We ran rev-vdW-DF2 on an ordered monolayer of the phosphonic acid C4H11O3P (R-PO(OH)2 → RPO3* + H2, R = butyl) on (111) face of bare copper (5.21 molecules per nm², 2 per cell) (remark: includes a rearrangement of the surface; without spin, though the layer may be magnetic) and found that its n(gauche) for the tail bonds is 0 per cell, its number of adsorbate–surface bonds averaged over the molecules is 5 per molecule and its average adsorbate–substrate bond length d(O–Cu) is 2.02 Å.
When an ordered monolayer of the silanetriol C12H28O3Si (O-H* + R-Si(OH)3 → O-Si(OH)2R* + H2O, R = dodecyl) on hydroxylated α-Al2O3(0001), with 15.3 bridging OH per nm² (3.41 molecules per nm², 2 per cell) is calculated with rev-vdW-DF2 (remark: the silanes aren't cross-linked), the n(gauche) for the tail bonds is 0 per cell, the number of adsorbate–surface bonds averaged over the molecules is 1 per molecule and the average adsorbate–substrate bond length d(Si–O) is 1.67 Å.
We ran rev-vdW-DF2 on an ordered monolayer of the carboxylic acid C12H24O2 (R-COOH → RCOO* + H*, R = undecyl, H* on a surface anion) on bare monoclinic HfO2(001) (2.53 molecules per nm², 2 per cell) (remark: includes a rearrangement of the surface) and found that its n(gauche) for the tail bonds is 0 per cell, its number of adsorbate–surface bonds averaged over the molecules is 2 per molecule and its average adsorbate–substrate bond length d(O–Hf) is 2.18 Å.
When an ordered monolayer of the sulfonic acid C8H18O3S (R-SO3H → RSO3* + H*, R = octyl, H* on a surface anion) on bare Cu₂O(111) surface (3.23 molecules per nm², 1 per cell) is calculated with rev-vdW-DF2 (remark: a non-stoichiometric surface may be more stable; includes a rearrangement of the surface), the n(gauche) for the tail bonds is 0 per cell, the number of adsorbate–surface bonds averaged over the molecules is 1 per molecule and the O(molecule)–Cu(surface) bond length is 1.86 Å.
We ran rev-vdW-DF2 on an ordered monolayer of the sulfonic acid C12H26O3S (R-SO3H → RSO3* + H*, R = dodecyl, H* on a surface anion) on clean anatase TiO₂(101) surface (5.17 molecules per nm², 2 per cell) and found that its n(gauche) for the tail bonds is 0 per cell, its number of adsorbate–surface bonds averaged over the molecules is 1 per molecule and its average adsorbate–substrate bond length d(O–Ti) is 1.98 Å.